Relaxed structures from a DFT study of Fe on In's site in InAlP2 (P-4m2)

They can include metastable forms and reference structures, such as a clean host or a free molecule. Learned potentials proposed many of the starting structures, and made any amorphous part.

A periodic cell (Al12FeIn11P24, charge +1, atomic moments summing to 3.6 μB), relaxed in r2SCAN with forces of up to 0.19 eV/Å left:
48
Lattice="-4.0164 -8.0328 -5.6938 4.0164 -8.0328 5.6938 -8.0328 4.0164 5.6938" pbc="T T T"
Al -6.042 -6.06 -2.864
P -2.019 -12.036 -1.574
P -6.049 -4.043 -1.578
P -2.041 -4.032 -1.572
P -6.03 -8.035 -1.541
P -2.017 -8.036 -1.533
In -4.017 -12.043 0.001
In -4.029 -8.041 0.025
In -8.076 -4.025 -0.012
In -4.047 -4.025 -0.002
P -0.004 -14.214 1.482
P -8.033 -2.013 1.539
P -4.024 -2.006 1.536
P -0.006 -1.858 1.481
P -4.03 -10.057 1.574
P 0.014 -10.063 1.56
P -8.027 -6.026 1.55
P -4.007 -6.023 1.556
P 0.022 -5.997 1.562
Al -2.012 -10.053 2.847
Al -10.033 -5.99 2.822
Al -6.016 -6.026 2.842
Al -2 -6.017 2.849
Al -10.035 -2.042 2.825
Al -6.028 -2.011 2.837
Al -2.023 -1.974 2.827
Al -6.042 -10.058 2.871
P -6.007 -8.037 4.142
P -1.965 -8.036 4.13
P -6.016 -4.017 4.133
P -1.987 -3.992 4.113
P -6.021 0.005 4.13
P -6.178 -12.048 4.235
P 2.151 -8.038 4.227
In -8.04 0.038 5.644
In -8.027 -8.073 5.653
In -3.986 -8.031 5.689
In 0.046 -8.021 5.698
In -8.019 -4.015 5.68
In -4.001 -4.006 5.675
In -4.024 -0.002 5.699
P -4.012 -6.012 7.234
P -4.008 -2.012 7.247
P -0.022 -6.01 7.254
Al -5.995 -6.02 8.547
Al -2.035 -6.002 8.558
Al -5.99 -2.02 8.553
Fe -4.024 -4.018 11.374
